compound  symmetry  theory  real part of the dielectric constant at a wavelength of 633 nm  Im(ε) at 633 nm
SrScPt2  P4/mmm  r²SCAN  -6.2  13